DFT results

1. TaB2 in P6/mmm, hexagonal, vacancy-assisted ruthenium migration, on Ta's site, paired with a vacancy of Ta: r2SCAN (remark: not checked against measurements; the ideal crystal is unstable in this method) binding energy of the solute–vacancy pair (positive values mean binding) -0.02 eV
2. amorphous In-Ga-Zn oxide (In:Ga:Zn = 1:4:1), Ga atom (bonded to 6 O at 1.91 to 2.19 Å), defect-free, quenched sample 6: r2SCAN with semicore states (remark: such values missed their lab check; a learned potential made the glass) nuclear quadrupole coupling constant C_Q of ⁷¹Ga 18.9 MHz